Crystal  Space group  Case  Method  Remark  Result
pristine monoclinic WO3(001)  -  etch step SOCl2(g) → 2 Cl (each on 1 W) + SO (on 1 O) (SOCl2 breaking its S-Cl bond), 1.08 nm² cell  HSE06-D3(BJ)//r²SCAN+rVV10  not checked against measurements  adsorption energy before reaction (negative if bound) -0.67 eV; reaction energy relative to the separated reactants -0.20 eV
Ag substituting for Cu at the Σ5 (310)[001] symmetric tilt grain boundary in fcc Cu  -  one Ag atom per 0.20 nm² of boundary, pulled along its normal at 0 K with the lateral lattice held, 40-site bicrystal 3.6 Å across at its narrowest with boundaries 12 Å apart, strain counted from the clean bicrystal's length  r2SCAN  not fully relaxed  radius of the largest empty sphere between nuclei at 18% strain 2.6 Å; maximum relative lateral slip of neighbor atoms at 18% strain 0.4 Å
gas-phase dissociative ionization e⁻ + SiCl3(NMe2) → SiCl3 + NMe2⁺ (rearranged) + 2 e⁻  -  -  PBE0-D3(BJ)//ωB97X-D3(BJ)  not checked against measurements  0 K thermochemical threshold energy 9.83 eV
NTa  P-6m2  diffusion of interstitial S, at rest S takes a site of N and pushes that atom out  RPBE on rescaled r²SCAN geometries  not checked against measurements; the small cell strains the interstitial, raising its energy; the small cell strains the saddle, raising its energy; a lower path may have been missed  Em in the (001) plane (w/o ZPE) 4.44 eV; Em in the (001) plane (incl. r2SCAN ZPE) 4.42 eV
Si2W  I4/mmm  C11b structure, in tension along [111], other stresses relaxed  RPBE  not checked against measurements; in r2SCAN an instability sets in before the peak  critical engineering strain εc at peak tensile stress 17.5 %
O4SiZr  I41/amd  N_{O}-F_{O} complex, charge +1, spin 1/2, about Cs symmetry, nucleus: Zr with 6 O at 2.07 to 2.25 Å, 1 N at 2.22 Å and 1 F at 2.61 Å, 2.22 Å from the atom with the most spin  DD-PBE0 on HSE06 geometries  the isotropic part is numerically unsure by about 3 MHz; the isotropic part lacks core polarization  ⁹¹Zr isotropic hyperfine coupling constant 14.4 MHz
HfZrO4  Pc  N on O's site next to Ti on Hf's site, an ordered alloy, in its lowest form at each charge  HSE06  not checked against measurements  hydrostatic strain-induced shift in formation energy for charge state q = -1 at ΔV/V = -1.5%, with EF at the valence band maximum -32 meV; hydrostatic strain-induced shift in formation energy for charge state q = -1 at ΔV/V = +1.5%, with EF at the valence band maximum 15 meV; E_form(ε_biax = -2%) − E_form(ε_biax = 0), (001) plane, q = -1, EF = EV -137 meV; E_form(ε_biax = +2%) − E_form(ε_biax = 0), (001) plane, q = -1, EF = EV -1 meV; strain-induced shift in formation energy for charge state q = -1 with EF at the valence band maximum, uniaxial stress along [100], ε = -1% -26 meV; strain-induced shift in formation energy for charge state q = -1 with EF at the valence band maximum, uniaxial stress along [100], ε = +1% 10 meV
Al8As7Sb  F-43m  Sn_{As}, an ordered alloy, on the 24g site with 4 Al neighbours at a mean 2.47 Å  DD-RSH-CAM  this method missed its lab check  most positive stable charge state 1 e; lowest thermodynamically stable charge state -1 e